Formula, Functional, Remark, Result
rhombohedral Ga₂O₃ (011̄2) on top of ZnO (101̄0), r2SCAN+rVV10, -, W_sep 1.35 J/m²; shortest interfacial contact distance 1.94 Å; interface dipole potential -0.11 eV
Pd (111)/ZrO₂ (110) (polar orthorhombic hafnia structure) interface, r2SCAN+rVV10, this method failed a lab check: a work of adhesion's change between two substrates, W_sep 1.62 J/m²; work of adhesion (capped at twice the metal surface energy) 1.62 J/m²; contact angle θ 98 degrees
Pnma Nb2C(100) on Fm-3m Rh2P(111), r2SCAN+rVV10, -, W_sep 3.98 J/m²; shortest interfacial contact distance 2.09 Å; contact potential across the interface -1.15 eV
I-4 Ti3Ge(100) on Pmc21 AlInN2(010) [wurtzite (10-10)], r2SCAN+rVV10, this method failed a lab check: work of separation, W_sep 3.38 J/m²
P63/mmc Tl(0001) on R-3 ScCl3(0001), r2SCAN+rVV10, this method failed a lab check: work of separation, W_sep 0.30 J/m²
P4/mmm MnPd(110) on R-3m GaGeTe(0001), r2SCAN+rVV10, this method failed a lab check: work of separation, W_sep 0.93 J/m²
MoSe₂ (0001) on top of AgBr (100), r2SCAN+rVV10, -, W_sep 0.40 J/m²; shortest interfacial contact distance 3.38 Å; interface dipole potential -0.31 eV
β-W (110) on top of Te (101̄0), r2SCAN+rVV10, this method failed a lab check: work of separation, W_sep 3.17 J/m²
R-3m Bi2Te2S(0001) on Pca21 HfO2(100), r2SCAN+rVV10, -, W_sep 0.34 J/m²; shortest interfacial contact distance 3.20 Å; interface dipole potential -0.45 eV
TiSe₂ (0001) on top of Ni₃P (110), r2SCAN+rVV10, -, W_sep 1.06 J/m²; shortest interfacial contact distance 2.31 Å; contact potential across the interface 0.69 eV
AuSn₄ (010) on top of Ti₂AlC (0001), r2SCAN+rVV10, -, W_sep 3.40 J/m²; shortest interfacial contact distance 2.80 Å; contact potential across the interface -0.62 eV
trigonal La₂O₃ (0001) on top of Bi₂Te₃ (0001), r2SCAN+rVV10, -, W_sep 0.29 J/m²; shortest interfacial contact distance 3.24 Å; interface dipole potential -0.02 eV
P4/mmm MnPt(110) on P31c Si3N4(10-10), r2SCAN+rVV10, this method failed a lab check: work of separation, W_sep 2.30 J/m²
Ba₄Sb₂O (001) on top of HfO₂ (010) [Pbca], r2SCAN+rVV10, -, W_sep 1.02 J/m²; shortest interfacial contact distance 2.52 Å; interface dipole potential -0.80 eV
Co₂MnSn (110) on top of tetragonal BaTiO₃ (100), r2SCAN+rVV10, this method failed a lab check: work of separation, W_sep 1.44 J/m²
Rh (111)/TiO₂ (110) (brookite structure) interface, r2SCAN+rVV10, this method failed a lab check: a work of adhesion's change between two substrates, W_sep 1.24 J/m²; work of adhesion (capped at twice the metal surface energy) 1.24 J/m²; contact angle θ 122 degrees
ZnAs₂ (010) on top of CaCl₂ (100), r2SCAN+rVV10, -, W_sep 0.49 J/m²; shortest interfacial contact distance 2.30 Å; interface dipole potential -0.22 eV
Ta₂O₅ (100) on top of InGaO₃ (0001), r2SCAN+rVV10, -, W_sep 1.41 J/m²; shortest interfacial contact distance 1.81 Å; interface dipole potential 1.12 eV
BaNiF₆ (112̄0) on top of CsCuO (110), r2SCAN+rVV10, -, W_sep 0.91 J/m²; shortest interfacial contact distance 2.80 Å; interface dipole potential 5.02 eV
tetragonal HfO₂ (100) on top of SrBiO₃ (101̄), r2SCAN+rVV10, -, W_sep 2.13 J/m²; shortest interfacial contact distance 2.04 Å; interface dipole potential 0.18 eV
SrY₂O₄ (100) on top of WSe₂ (0001), r2SCAN+rVV10, -, W_sep 0.39 J/m²; shortest interfacial contact distance 3.24 Å; interface dipole potential -0.37 eV
P63/mmc AuSn(10-11) on P-4m2 Ga2AsP(100) [zincblende (110)], r2SCAN+rVV10, this method failed a lab check: work of separation, W_sep 1.07 J/m²
Fd-3m SrPd2(100) on P42/nmc HfO2(001), r2SCAN+rVV10, this method failed a lab check: work of separation, W_sep 1.24 J/m²
hexagonal CdS (101̄0) on top of Y₂SiO₅ (101̄), r2SCAN+rVV10, -, W_sep 0.73 J/m²; shortest interfacial contact distance 2.20 Å; interface dipole potential 0.36 eV